Calculated properties

Crystal, Space group, System, Functional, Remark, Result, experiment
monoclinic Hf4NO(001), P21/c, 14.0 Å thick film, mBEEF, doubtful: it includes the strain energy of another functional's geometry, surface energy σ 2.5 J/m2, -
PdAuAg, -, "(100) surface slab, approximately 9 Å thick, indexed in the unit cell of the ordered structure", r²SCAN, -, D(E) averaged from about 0.2 eV below to about 0.2 eV above EF 0.335 states/eV per atom, -
wurtzite CdO, P63mc, -, SevenNet-l3i5 (machine-learned potential), -, formation energy from the elements -1.0 eV per atom, "CdO (monteponite, Fm-3m): formation enthalpy -258.35 kJ/mol"
orthorhombic Sr3SiO, Imma, "tin dopant on a silicon site, site fraction 1/8", r²SCAN, -, cell length a 7.129 Å; b-axis lattice constant 10.10 Å; c-axis lattice parameter 7.169 Å; average distance from the dopant site to its 12 nearest neighbors 3.619 Å; volumetric strain based on volume per atom 0.852 %, -